Computed values

When hexagonal Y3Ge5 (space group No. 190) is calculated with r²SCAN, the ρ is 6.07 g cm⁻³, the energy above the convex hull of competing phases is 0 meV/atom, the E_coh per atom is 4.75 eV per atom and the density of states at the Fermi level is 0.22 per eV per atom.
When rhombohedral TiMo(PO4)3 (space group No. 148) is calculated with r²SCAN, the ρ is 3.08 g cm⁻³, the energy above the convex hull of competing phases is 23 meV/atom and the E_coh per atom is 5.69 eV per atom.